Computed values

crystal; case; functional; remark; ¹¹⁵In C_Q [MHz]; EFG asymmetry parameter η
amorphous InGaZnO4 quenched at 270 K/ps; "In atom (with a share of the trapped electrons; neighbours O at 2.10, 2.20, 2.36 and 2.37 Å; nearest metal Ga at 2.64 Å; 2.53 Å from the defect) at interstitial H (charge -1; as a hydroxyl; nearest metals Zn at 2.4 Å, Zn at 2.4 Å, In at 2.5 Å, Ga at 2.6 Å and In at 2.6 Å)"; HSE06 on r2SCAN geometries; "such values missed their lab check, which had only other elements; a learned potential made the glass; metals trap two of the electrons, and in HSE06 such forms are almost never as stable as charge +1"; -408; 0.35